Computed values

matlockite-type barium fluorobromide by DFT (r2SCAN) -> modulus of elasticity in shear 19 GPa, tensile modulus 50 GPa
monoclinic Li$_{5}$TaO$_{5}$ (space group C2/m, monoclinic) by DFT (r2SCAN) -> calculated density 4.61 g/cc, decomposition energy ΔE$_{d}$ (compound minus competing phases) 4 meV atom⁻¹, cohesion energy 5.26 eV atom⁻¹
InAl3Te4 (space group P63mc) by DFT (r2SCAN) -> electronic part of the relative permittivity at the r²SCAN level 6.92
tetragonal Ga$_{4}$GeSb$_{2}$Te (space group I$\bar{4}$2m, tetragonal) by a fit to the RPA's screening (on r2SCAN's bands) -> screening parameter 1.15 Å⁻¹
monoclinic FeCo$_{4}$Ni$_{8}$ (space group C2/m, monoclinic) by r2SCAN+DMFT at 600 K with a fixed double counting, paramagnetic, with an assumed rate for phonons -> dc resistivity ρ at T = 600 K (DMFT) 48.5 micro-ohm cm, paramagnetic DMFT Seebeck coefficient at 600 K 11 μV K⁻¹
beta-silver molybdate by DFT (r2SCAN) -> electronic part of the relative permittivity at the r²SCAN level 4.81
1T-tin diselenide (space group P$\bar{3}$m1, trigonal), temperature: 900, bands: hse06, carriers: holes, doping: 19 by perturbation theory (r2SCAN) -> high-frequency dielectric constant used as input to AMSET 9.2
rhombohedral ScAlCO (space group R$\bar{3}$m, rhombohedral) by DD-r2SCANH -> difference between the lowest direct and fundamental band gaps (E$_{dir}$ − E$_{g}$) in DD-r2SCANH 1.05 eV
trigonal SrMg$_{2}$N$_{2}$ (space group P$\bar{3}$m1, trigonal) by r2SCANh (remark: without LO-TO splitting) -> highest optical phonon frequency at Γ 519 cm^-1
tetragonal PrCoGe (space group P4/nmm, tetragonal) by DFT (r2SCAN) (remark: 4f moments left out) -> net magnetic moment μ 0.00 μB/atom
orthorhombic ScMoSi (space group Pnma, orthorhombic) by linear response in PBEsol -> total EPC strength 0.26
orthorhombic SrGe$_{2}$O$_{5}$ (space group Pbam, orthorhombic) by hybrid DFT (HSE06) -> calculated band gap 4.22 eV